First-principles data

Task: estimate the rVV10 result for NbS2 (P-6m2).
Answer: atomic volume 19.8 Å^3/atom